Calculated properties

CuAs2O6 (C2/m) / DFT-HSE06 / calculated least direct gap 3.67 eV / density 5.74 g/cm³ / energy above competing phases 0 meV/atom
Mn(NO3)2 (manganous nitrate) (Pa-3, No. 205) / HSE06+D3 / calculated least direct gap 4.52 eV / density 2.65 g/cm³ / energy above competing phases -62 meV/atom [experimental value: Mn(NO3)2 (phase not stated): density 2.2 g/cm³]
LiCuAl2Te4 (I-42m, No. 121) / DFT-HSE06 / calculated least direct gap 1.92 eV
In4S3 (Pnnm, No. 58) / DFT-HSE06 / calculated least direct gap 1.05 eV / calculated band gap with spin-orbit coupling 1.03 eV
Cs6SBr4 (R-3c, No. 167) / DFT-HSE06 / calculated least direct gap 2.97 eV
Y4N2Te2S (C2/m) / DFT-r2SCAN / calculated least direct gap 1.36 eV
La2ZnSnO6 (P21/c) / DFT-HSE06 / calculated least direct gap 4.69 eV
MgZn4Se5 (P3m1) / DFT-HSE06 / calculated least direct gap 2.51 eV
chalcopyrite magnesium germanium diarsenide / r2SCANh / calculated least direct gap 1.71 eV / calculated band gap with spin-orbit coupling 1.66 eV / density 4.18 g/cm³ / energy above competing phases 5 meV/atom
SmAgZnP2 (P2/m, No. 10) / DFT-HSE06 (remark: 4f levels left out) / calculated least direct gap 0.76 eV
Mg6Ge2Si (Immm, No. 71) / DFT-HSE06 / calculated least direct gap 0.78 eV / calculated band gap with spin-orbit coupling 0.48 eV
Sb2TeSe2 (R3m, No. 160) / DFT-HSE06 / calculated least direct gap 0.50 eV / calculated band gap with spin-orbit coupling 0.16 eV